Calculated properties

GGA-PBE run on O13 Ta6 in C2/m, no. 12, (001) in-plane biaxial strain of +1.6% finished: calculated electronic band gap = 0.0 eV
HSE06@PBE run on As1 Cl1 Si1 in Ima2, no. 46, under 1 GPa finished: calculated electronic band gap = 1.5 eV
TPSS run on alpha-Nb2C in Pnma, no. 62 finished: calculated electronic band gap = 0.0 eV; vs measured: NbC0.5 (alloy, orthorhombic): band gap = 0 eV (a metal, no gap)
HSE06@PBE run on Ga2SeS in P63mc, +1% uniaxial strain along [1-100] finished: calculated electronic band gap = 1.9 eV
GGA-PBEsol run on Hg1 Se2 Sn1, freestanding sheet finished: calculated electronic band gap = 1.3 eV
HSE06@PBE run on defect chalcopyrite HgAl2Se4, (110) in-plane biaxial strain of +3% finished: calculated electronic band gap = 2.2 eV
SCAN run on Ge1 Hf2 O3 in P-6m2, no. 187 finished: calculated electronic band gap = 0.0 eV
HSE06@PBE run on Cl2 Li5 P1 S4 in Amm2, no. 38, +1% equibiaxial strain in (001), other strain components zero finished: calculated electronic band gap = 3.9 eV